With r2SCAN, we obtain for the junction of two (111)-oriented face-centered cubic copper crystals separated by 7 atomic planes of (110)-oriented body-centered cubic tungsten (stacking sequence from the bottom, 9:7:9 surface-cell match, coherency strain at most 1.7%, relative azimuthal rotation of close-packed rows between neighbours 7° then 7°, twin relationship between the leads) (remark: an idealized interface) an interlayer separation d (lower Cu/W) of 2.24 angstrom and a shortest Cu-W nearest-neighbor distance between the lower Cu slab and the W of 2.61 angstrom.
Calculations on the Ta-terminated rock-salt TaN(111) / bcc Mo(110) junction (bottom-to-top order, 5:6 surface-cell match, maximum strain 0.7%, 19° twist between close-packed rows of successive crystals) with LAK + Landauer transport (remark: the same calculation in r2SCAN missed its lab check on sharp joins of pure metals; an idealized interface) yield an area-specific resistance of 1.52 fΩ m², a mode-averaged reflection probability of electrons injected from the bottom TaN electrode of 73.7 %, a ⟨R⟩ for electrons impinging from the top Mo lead of 60.4 % and a Landauer–Büttiker conductance per unit area of 0.4420 ×10¹⁵ S/m².
Calculations on the etch step (*Si)GeI3 + I2(g) → *SiI + GeI4(g) (I2 breaking the last Ge-Si back bond) on Si(111) terminated with one H per outermost Si atom (A = 1.15 nm² per surface cell) with r²SCAN+rVV10 (remark: not checked against measurements; crowded by its periodic images) yield an E$_{ads}$ before reaction (negative = bound) of -0.57 eV.
Calculations on the gas-phase dissociative electron attachment e⁻ + TaCl4(OPh) → TaCl4⁻ + OPh with ωB97M-V//ωB97X-D3(BJ) (remark: not checked against measurements; a ground state's spin is unsure) yield a thermochemical threshold at 0 K of 1.24 eV.
Calculations on an O atom (bonded to 1 In and 2 Ga; 2.72 Å from the defect) at interstitial H (charge -1; as H on metal; nearest metals Zn at 1.7 Å, Ga at 1.7 Å, Ga at 3.1 Å, Ga at 3.4 Å and Zn at 3.5 Å) in a-InGaZnO (In:Ga:Zn = 2:2:1) with HSE06 on r²SCAN geometries (remark: such values missed their lab check; a learned potential made the glass; usually not the lowest form at this charge) yield an oxygen-17 quadrupolar coupling C_Q of 6.12 MHz.
Calculations on the isolated neutral Cd–Ba diatomic system (lowest-energy spin-unrestricted solution found) with scalar-relativistic r²SCAN yield a twice the total spin projection (2S_z) at 0.9 Å of 2, a twice the total spin projection (2S_z) at 1 Å of 2, a twice the total spin projection (2S_z) at 1.1 Å of 2, a twice the total spin projection (2S_z) at 1.2 Å of 2, a twice the total spin projection (2S_z) at 1.3 Å of 2 and a twice the total spin projection (2S_z) at 1.4 Å of 2.
With HSE06, we obtain for C on O's site next to Ga on Si's site in alpha-quartz SiO2 (space group P3221) (charge 0, spin 1/2, about C1 symmetry, nucleus: O with 2 Si at 1.61 Å, 2.8 Å from the atom with the most spin) an isotropic ¹⁷O hyperfine constant A$_{iso}$ of -4.33 MHz, a ¹⁷O anisotropic hfi parameter (A∥ − a)/2 of -2.48 MHz, a C$_{Q}$(¹⁷O) of -4.42 MHz, a η$_{Q}$ of 0.50, a spin density integrated over the atom's Voronoi cell of 0.013 electrons and an atomic s spin population ρ$_{s}$ (PAW sphere) of 0.001 electrons.
With LAK on r²SCAN geometries, we obtain for an O atom (bonded to 2 In and 1 Ga; 2.24 Å from the defect) at an O vacancy holding two H (charge 0; as two H on metals; the missing O was bonded to 2 In, 1 Ga and 1 Zn; nearest metals In at 1.8 Å, Ga at 2.1 Å, Zn at 2.4 Å, In at 2.4 Å and In at 3.4 Å) in a-InGaZnO (In:Ga:Zn = 2:3:1) (remark: such values missed their lab check; a learned potential made the glass) an oxygen-17 quadrupolar coupling C_Q of 4.67 MHz.